Simulation summary

Q: What does r2SCAN and HSE06 give for YbSrSi4N7 (P6_3mc, No. 186)?
A: The wavenumber of the most intense infrared band is 806 cm⁻¹.